Simulation summary

Within a mean-field microkinetic model on RPBE//rev-vdW-DF2 (worse than guessing on published processes), thermal ALD of Mo on Mo(321) from MoCl4, then Al(CH3)3 (doses: 10 Pa for 2 s then 100 Pa for 10 s, with 5 s purges) (remark: this model missed its lab check; every site acts as a step edge in the model; saturation is unsure, as dense layers rebuild the surface; no growth of Mo, with solid C favoured; that may be false, as this functional puts deposition too far uphill) is found to have a net Mo growth per cycle (100 °C) of 0.00 atoms/nm², a net Mo growth per cycle (200 °C) of 0.014 atoms/nm² and a net Mo growth per cycle (400 °C) of 0.013 atoms/nm².

Within a mean-field microkinetic model on optB88-vdW//rev-vdW-DF2 (worse than guessing on published processes), thermal ALD of Mo3Si on Si-terminated Mo3Si(110) using Mo(PF3)6 and then SiH3Cl (doses: 10 Pa for 2 s then 100 Pa for 10 s, with 5 s purges) (remark: this model missed its lab check; no growth of Mo3Si; that may be false, as this functional puts deposition too far uphill) is found to have a net Mo growth per cycle (400 °C) of 0.00 atoms/nm² and a net Si growth per cycle (400 °C) of 0.00 atoms/nm².